{"compound": "beta-Ga2O3", "space_group": "C2/m", "system": "Ca on Ga's site next to Zn on Ga's site, charge -1, spin 1/2, on the Ga site with 4 O at a mean 1.84 Å and the Ga site with 6 O at a mean 2.00 Å, about C1 symmetry, nucleus: Zn with 4 O at 1.88 to 1.97 Å, part of the defect, 1.97 Å from the atom with the most spin", "method": "HSE06", "⁶⁷Zn quadrupolar coupling constant C_Q [MHz]": 28.4, "quadrupolar asymmetry parameter η_Q": 0.47, "net unpaired spin inside the atomic Voronoi polyhedron [electrons]": 0.006, "s-projected spin magnetization within the atom's PAW sphere [electrons]": -0.004, "p contribution to the site's PAW-sphere spin magnetisation [electrons]": -0.006, "d contribution to the site's PAW-sphere spin magnetisation [electrons]": 0.015}